Simulation summary

Co$_4$HfTaSi$_4$ [No. 65], using the Co$_4$HfZrSi$_4$ cell parameters by GGA-PBE -> mean nearest-neighbour distance 2.372 Å, avg. NN distance at the Ta site (16 neighbors) 2.965 Å
Ba$_3$AlAs$_3$ [No. 64], sheared by +1.5% between the [010] and [001] axes by GGA-PBE -> mean nearest-neighbour distance 2.882 Å, shortest center-to-vertex distance in the As coordination polyhedron 2.532 Å, maximum first-shell As–neighbour separation r$_{max}$ 2.551 Å
La2ScTaO7 [Cmmm], on the lattice of La2LuTaO7 by GGA-PBE -> mean nearest-neighbour distance 2.160 Å, avg. NN distance at the Sc site (8 neighbors) 2.491 Å
CdSiSb2 [R3m], on the lattice of PbSiSb2 by rev-vdW-DF2 -> mean nearest-neighbour distance 2.775 Å, avg. NN distance at the Cd site (3 neighbors) 2.961 Å
Nb$_7$MoN$_8$ [No. 25], (010) biaxial strain, ε$_∥$ = +1.6%, ε$_⊥$ = 0 by GGA-PBE -> mean nearest-neighbour distance 2.222 Å, shortest center-to-vertex distance in the N coordination polyhedron 2.205 Å, maximum first-shell N–neighbour separation r$_{max}$ 2.252 Å
CdBiS$_2$Cl [No. 62], (100) biaxial strain, ε$_∥$ = -3%, ε$_⊥$ = 0 by GGA-PBEsol -> mean nearest-neighbour distance 2.589 Å, shortest center-to-vertex distance in the Cl coordination polyhedron 2.644 Å, maximum first-shell Cl–neighbour separation r$_{max}$ 2.644 Å
NbS$_2$, ultrathin sheet, uniaxial ΔL/L$_0$ = -1.5% along the in-plane direction orthogonal to a shortest lattice vector by GGA-PBE -> mean nearest-neighbour distance 2.472 Å, out-of-plane distance between the outermost atoms 3.131 Å, shortest center-to-vertex distance in the S coordination polyhedron 2.472 Å, maximum first-shell S–neighbour separation r$_{max}$ 2.482 Å, in-plane transverse strain 0.652 %
InSb2P3 [Imm2], on the lattice of InAl2P3 by GGA-PBEsol -> mean nearest-neighbour distance 2.403 Å, avg. NN distance at the Sb site (4 neighbors) 2.713 Å
TiO2(B) [C2/m], -3% uniaxial strain along [010], other dimensions held by r2SCAN meta-GGA -> mean nearest-neighbour distance 1.836 Å, shortest center-to-vertex distance in the Ti coordination polyhedron 1.763 Å, maximum first-shell Ti–neighbour separation r$_{max}$ 2.154 Å
LaPt2Si2 [P4/nmm], +3.6% shear strain between [001] and [110] by GGA-PBE -> mean nearest-neighbour distance 2.621 Å, shortest center-to-vertex distance in the Pt coordination polyhedron 2.461 Å, maximum first-shell Pt–neighbour separation r$_{max}$ 2.533 Å
Pb$_3$GeSi$_2$N$_8$ [No. 6], using the Sn$_3$GeSi$_2$N$_8$ cell parameters by GGA-PBEsol -> mean nearest-neighbour distance 1.864 Å, avg. NN distance at the Pb site (4 neighbors) 2.134 Å
Zn$_2$CdHgS$_4$ [No. 111], using the Zn$_2$CdHgSe$_4$ cell parameters by GGA-PBE -> mean nearest-neighbour distance 2.546 Å, avg. NN distance at the S site (4 neighbors) 2.592 Å
sulvanite-type Cu$_3$TaS$_4$ [No. 215], using the Cu$_3$TaSe$_4$ cell parameters by GGA-PBEsol -> mean nearest-neighbour distance 2.335 Å, avg. NN distance at the S site (4 neighbors) 2.366 Å
TiS$_2$, ultrathin sheet by GGA-PBEsol -> mean nearest-neighbour distance 2.402 Å, out-of-plane distance between the outermost atoms 2.847 Å, a-axis length 3.351 Å, avg. NN distance at the Ti site (6 neighbors) 2.402 Å
BiSbS$_3$ [No. 160], using the BiSbSe$_3$ cell parameters by PBE+D3(BJ) -> mean nearest-neighbour distance 2.775 Å, average S-site bond length (first coordination sphere) 2.850 Å
Ba2ZrHfO6 [Fm-3m], on the lattice of Ba2ZrTiO6 by GGA-PBEsol -> mean nearest-neighbour distance 2.201 Å, avg. NN distance at the Hf site (6 neighbors) 2.030 Å